Calculated properties

With r2SCAN, we obtain for LaPd₂Si₂ (lanthanum palladium silicide) (I4/mmm) (temperature: 1200, phases: crystal) a volume of the crystal at 1200 K, by ab initio dynamics of 19.26 Å³ per atom.

Calculations on Zr2NbB6 (P6/mmm) (temperature: 1200, phases: crystal) with r2SCAN yield a volume of the crystal at 1200 K, by ab initio dynamics of 10.21 Å³ per atom.